DFT results

With DFT-PBE, we obtain for Al on the Ge site (Al_Ge) in SnGeO4 [Cmmm, #65] (1/4 substitution) a lattice constant a of 6.540 Å, a lattice constant b of 6.631 Å, a lattice constant c of 3.084 Å, a mean distance from the doped site to its 6 nearest neighbours of 1.951 Å and a change in volume per atom of -0.115 %.